DFT results

formula	system	functional	remark	isotropic hyperfine parameter a for ²⁷Al [MHz]	axial part b of the aluminum-27 hyperfine interaction (A∥ = A_iso + 2b) [MHz]
AlN	aluminum-on-nitrogen antisite (Al_N), charge -1, spin 1/2, about Cs symmetry, nucleus: Al with 4 N at 1.86 to 1.90 Å, 4.84 Å from the atom with the most spin, mean of 2 alike	PBEsol on HSE06 geometries	rough, as it's sensitive to the k-mesh; the isotropic part lacks core polarization	12.0	1.83